Lu-substituted wurtzite Ga₀.₇₅Sc₀.₂₅N (12.5% cation-site substitution) (zero external stress, random alloy modelled by one Ga₃₀Sc₁₂Lu₆N₄₈ SQS) was studied in r2SCAN+rVV10 (remark: not checked against measurements), where its a-axis length equals 3.346 Å and its c-axis lattice parameter equals 5.177 Å.
F⁻ production by DEA to gas-phase SiHF with SiH as the neutral fragment was studied in B2GP-PLYP-D3(BJ)//ωB97X-D3(BJ) (remark: not checked against measurements), where its thermochemical threshold Eth(0 K) equals 2.75 eV.
Within HSE06 on r2SCAN geometries, an O atom (bonded to 2 In and 1 Zn; 3.00 Å from the defect) at an O vacancy holding two H (charge 0; as two H on metals; the missing O was bonded to 2 In and 2 Zn; nearest metals In at 2.2 Å, In at 2.2 Å, Zn at 2.6 Å, Zn at 3.1 Å and In at 3.7 Å) in In-Ga-Zn oxide (amorphous, 2:1:2 metal atomic ratio) (remark: such values missed their lab check; a learned potential made the glass; the sign means little, as η is near 1) is found to have an electric quadrupole coupling constant C_Q of the O-17 nucleus of 3.34 MHz.
Within r2SCAN+rVV10, one NH3 molecule in P-doped silica glass (PSG, atomic P/Si = 1/8, Si₃₂P₄O₇₄ supercell) (lowest-energy site in one cell, centered 2.22 Å from the nearest atom of the pristine glass, shortest contact H–O 1.91 Å) (remark: not checked against measurements; the glass is a bond-switching model) is found to have a binding energy of the dissolved species in the host (free gas as zero, negative if bound) of -0.78 eV and a zero-point energy correction to the solution energy of 0.18 eV.